Calculated properties

r²SCAN predicts that Zr3CuAl5 (P-3m1) has a density of 5.09 g/cm³, an energy above competing phases of -10 meV/atom, a cohesive energy of 4.92 eV/atom and a states at Fermi level of 0.51 per eV per atom.
r²SCAN gives V3ScSm2O12 (I41/amd, No. 141) a density of 4.77 g/cm³ and an energy above competing phases of 26 meV/atom.